RhH(CO)4 on Rh(111) by detailed balance with unit sticking on RPBE//rev-vdW-DF2 (remark: the same calculation in rev-vdW-DF2 missed its lab check on binding energies; a bond is so stretched that an adsorbate may be little more than its pieces; some starts fell apart, so it may be short-lived) -> desorption rate constant at 200 °C, log10(k/s⁻¹) -2.7, desorption rate constant at 300 °C, log10(k/s⁻¹) 1.0, desorption rate constant at 400 °C, log10(k/s⁻¹) 3.5
SiCl3CH3* on Si-terminated Mo3Si(110) by detailed balance with unit sticking on rev-vdW-DF2 (remark: this method missed its lab check on binding energies) -> desorption rate constant at 200 °C, log10(k/s⁻¹) 11.6, desorption rate constant at 300 °C, log10(k/s⁻¹) 12.3, desorption rate constant at 400 °C, log10(k/s⁻¹) 12.8
HfCl4 on Si-terminated HfSi(210) (b < c < a setting) by detailed balance with unit sticking on RPBE//rev-vdW-DF2 (remark: the same calculation in rev-vdW-DF2 missed its lab check on binding energies) -> desorption rate constant at 200 °C, log10(k/s⁻¹) 6.8, desorption rate constant at 300 °C, log10(k/s⁻¹) 8.6, desorption rate constant at 400 °C, log10(k/s⁻¹) 9.8
TiI4 on Si-terminated TiSi(210) (b < c < a setting) by detailed balance with unit sticking on RPBE//rev-vdW-DF2 (remark: the same calculation in rev-vdW-DF2 missed its lab check on binding energies) -> desorption rate constant at 200 °C, log10(k/s⁻¹) 7.2, desorption rate constant at 300 °C, log10(k/s⁻¹) 9.0, desorption rate constant at 400 °C, log10(k/s⁻¹) 10.2